bare anatase TiO2(101), surface Ti atom (bonded to 5 O and H; 0.9 Å below the adsorbate-free surface's top heavy atom) beside intact adsorbed trisilylamine, coverage 0.86 per nm²
functional: r²SCAN on r²SCAN+rVV10 geometries
remark: at best metastable, as a reacted form is lower
ground-state q_Bader(Ti): 2.26 e

clean TiN(100) slab, surface Ti atom (bonded to 5 N, and to Cl of the adsorbate; level with the adsorbate-free surface's top heavy atom; one of 3 alike) beside intact adsorbed MoOCl4, surface coverage 0.86 nm⁻²
functional: r²SCAN on r²SCAN+rVV10 geometries
remark: partly dissociated, with a bond stretched by over 18%; may be in another magnetic state; may include a change of magnetic state
final-state Bader charge of Ti, including the core-hole charge: 1.45 e
spin moment on the titanium atom in the core-hole final state: 1.94 Bohr magnetons